Calculated properties

Q: What does r²SCAN give for Rb$_{2}$PdOSe in Imm2, no. 44 (remark: doubtful: differences from other cells or methods may come from unequal k-meshes, smearings or other settings)?
A: The orientationally averaged electronic relative permittivity ε$_{r}$,∞ is 4.959.

Q: What does r²SCAN give for PdP$_{2}$O$_{6}$ in Pmna, no. 53?
A: The orientationally averaged electronic relative permittivity ε$_{r}$,∞ is 3.026 and the direction-averaged n(0) is 1.740.

Q: What does GFN1-xTB (tight binding) give for Al2B6N5P3 in P3m1 (-4.5% biaxial strain in the (0001) plane, other dimensions held)?
A: The strain energy is 58.13 meV atom⁻¹ and the average in-plane stress (tensile positive) is -23.00 GPa.

Task: estimate the rVV10 result for TiTe$_{3}$ in P2$_{1}$/m, no. 11 (under 8 GPa) (remark: without LO-TO splitting).
Answer: highest phonon wavenumber at q = 0 (without LO–TO splitting) 270 cm^-1